cubic CoZrLiSi (F-43m), lattice parameters set to LiZrIrSi values
functional: r²SCAN
hole mass (harmonic mean over directions): 1.215 m_e
shear modulus (Hill average): 55.29 GPa
Young's modulus (Hill average): 136.9 GPa
elastic constant C11: 160.2 GPa
elastic constant C12: 50.72 GPa

triclinic C16H4F6P2Se2 (P-1)
functional: GGA-PBEsol
hole mass (harmonic mean over directions): 2.333 m_e

trigonal Nb6Ti7Li2O30 (P3), uniaxial ε_[1-100] = -4.5%, ε⊥ = 0
functional: HSE
remark: doubtful
hole mass (harmonic mean over directions): 2.859 m_e

hexagonal BP (P6_3/mmc), +0.75% isotropic strain within the (0001) plane
functional: GFN1-xTB (tight binding)
remark: doubtful
hole mass (harmonic mean over directions): 0.521 m_e